Computed values

According to r2SCAN on r2SCAN+rVV10 geometries, a surface Zr atom (bonded to 6 O, and to F of the adsorbate; 1.5 Å below the adsorbate-free surface's top heavy atom) beside reacted XeF2 (split into Xe (with no bond to the surface) and 2 × F (on Zr)) on hydroxylated m-ZrO$_2$($\bar{1}$11) slab with 4.5 bridge-bonded OH per nm² of surface (at a coverage of 0.75/nm²) (remark: other products may be lower) has a Q$_{Bader}$ of Zr (ground state) of 2.69 e and a final-state Bader charge of Zr, including the core-hole charge of 2.76 e.